Simulation summary

r²SCAN run on CuO in P42/mmc finished: average DOS within approximately ±0.4 eV of the Fermi level = 0.561 states/eV per atom
GGA-PBE run on HfSiO4 in P63mc, indium at the hafnium position, 25% In doping finished: cell spin magnetic moment = 1 Bohr magnetons, highest spin moment of any atom = 0.240 Bohr magnetons
GGA-PBEsol run on LaAlO3 in Imma, neutral O vacancy (site 2 of 2), 40-atom cell, from the pure elements finished: defect formation energy = 6.36 eV
rev-vdW-DF2 run on Sb2S3 in C2/m finished: average electron effective mass = 0.24 mₑ
PET-MAD-S 1.6 (machine-learned potential) run on Ir2Se3 in Pbcn finished: Voigt–Reuss–Hill shear modulus = 83.58 GPa, modulus of elasticity (Hill average) = 213.1 GPa, Poisson's ratio ν_H in the Hill approximation = 0.275
GGA-PBE run on CoZn4O5 in Immm finished: lattice parameter a = 3.033 Å, unit-cell parameter b = 4.341 Å, c-axis length = 15.34 Å, density = 6.585 g cm⁻³, mean nearest-neighbour distance = 2.152 Å, mean interatomic distance between zinc and its 6 nearest neighbouring atoms = 2.163 Å
GGA-PBE run on low cristobalite (SiO2), (0 0 1) face, t_film = 5.3 Å (remark: doubtful: it includes the strain energy of another functional's geometry) finished: γ_surf = 1.92 J/m^2 [observed: SiO2 (amorphous): mean surface energy = 0.27 J/m² (surface enthalpy)]
r²SCAN run on ZrNbF6 in Fm-3m, neutral Zr-on-Nb antisite, 32-atom cell finished: average DOS within approximately ±0.4 eV of the Fermi level = 0.764 states/eV per atom
HSE06@PBE run on Si3C2Ge in C2, (100) surface, 14.9 Å film finished: E_vac − E_VBM = 5.48 eV
GGA-PBEsol run on TiNb2Al8 in C2/m finished: average DOS within approximately ±0.4 eV of the Fermi level = 0.466 states/eV per atom
EAM (force field) run on MgAg2 in Fd-3m finished: Poisson's ratio ν_H in the Hill approximation = 0.344, longitudinal sound velocity v_l (polycrystalline) = 4.114 km s⁻¹, polycrystalline transverse sound velocity = 2.007 km s⁻¹, θ_D from elastic constants = 249.2 K
LDA run on Sn2Si3Ge5 in Imm2 finished: E_f = 0.05 eV/atom
r²SCAN+D3(BJ) run on rutile SnO2 in P42/mnm, (1 1 0) face, t_film = 10.2 Å finished: electron affinity = 6.23 eV [observed: SnO2 (P42/mnm): electron affinity = 4.8 eV]
PBE+D3(BJ)+U run on ordered Zn0.75Cd0.25S0.5Se0.5 in Fmm2 (remark: doubtful: it includes the strain energy of another functional's geometry) finished: enthalpy of mixing ΔH_mix from the P-4m2 end members Cd2SSe and Zn2SSe = 9.329 meV per atom
GGA-PBE run on Si2CGe in P3m1, neutral carbon on the silicon site (3-fold site), periodic cell with 36 atoms finished: mean radial shift ⟨Δr⟩ of the defect's first neighbours (negative if inward) = -0.335 Å, maximum host-atom displacement Δr_max = 0.336 Å
r²SCAN run on Ga2NAs in Pmn21 finished: average DOS within approximately ±0.2 eV of the Fermi level = 0.022 states/eV per atom
GGA-PBEsol run on Bi2Se in I41/amd, carbon at the selenium position, 1 of 8 replaced finished: energy of substitution = 3.96 eV
PBE+D3(BJ) run on alpha-As2Te3, ultrathin sheet, 2 monolayers finished: electron affinity = 4.16 eV
GGA-PBE run on Li2CuMoWO8 in P1 finished: longitudinal sound velocity v_l (polycrystalline) = 4.797 km s⁻¹, polycrystalline transverse sound velocity = 2.801 km s⁻¹, θ_D from elastic constants = 412.3 K
PBE+D3(BJ) run on 3R-NbS2, ultrathin sheet, 2 monolayers finished: mean nearest-neighbour distance = 2.468 Å, z_max − z_min of the atomic positions = 9.076 Å, mean interlayer spacing ⟨d⟩ = 5.937 Å
rev-vdW-DF2 run on MgPbO2 in P4mm, ultrathin sheet, 2 monolayers finished: mean nearest-neighbour distance = 2.097 Å, z_max − z_min of the atomic positions = 6.187 Å, mean interlayer spacing ⟨d⟩ = 4.603 Å
PBEsol+D3(BJ) run on Si5C in I-4m2, (1 0 0) face, H-passivated thin film, t = 3.6 Å (remark: doubtful: it includes the strain energy of another functional's geometry) finished: excess energy per unit surface area vs. the bulk and free H2 molecules = 0.078 J/m^2
GGA-PBEsol run on Ta6Fe7 in R-3m finished: average DOS within approximately ±0.4 eV of the Fermi level = 1.067 states/eV per atom, near-E_F spin polarization = -8.34 %, highest spin moment of any atom = 1.308 Bohr magnetons
PET-OMAD-S (machine-learned potential) run on Zr2GaSb in Amm2, (0 1 0) face, t_film = 3.9 Å finished: γ_surf = 1.68 J/m^2
GGA-PBEsol run on cubic BSb, (1 1 0) face, t_film = 3.7 Å finished: electron affinity = 4.18 eV
GGA-PBE run on Nb5CN4 in I4/m, (0 0 1) face, t_film = 4.4 Å finished: average DOS within approximately ±0.2 eV of the Fermi level = 0.469 states/eV per atom
GGA-PBEsol run on Tl2TiF6 in P-3m1 finished: V/N = 15.9 Å3/atom
GGA-PBEsol run on SnGe4Si in P3m1 finished: minimum optical phonon frequency ω_min at the Γ point (imaginary modes negative) = 44.79 cm⁻¹
MACE-MPA-0 (machine-learned potential) run on TaW2 in Fmmm, (001) surface, 6.8 Å film finished: γ_surf = 3.33 J/m^2
GGA-PBEsol run on HfTaC2 in R-3m, (11-20) face, t_film = 6.4 Å finished: γ_surf = 3.78 J/m^2
GGA-PBE run on Ta2NbC3 in P-3m1, (10-10) surface, 10.9 Å film finished: electron work function = 3.94 eV
GGA-PBEsol run on Sc2TiSiO7 in Cm finished: E_f = -3.29 eV/atom